DFT results

compound  symmetry  theory  bulk modulus [GPa]
rhombohedral Ru3IrTe6Se2  #148  r2SCAN  126
triclinic CsTa2WTeSe3S2  #1  r2SCAN  35
quaternary Heusler MnCoRhSn  -  r2SCAN  168
tetragonal Ni2CuAl  #123  r2SCAN  189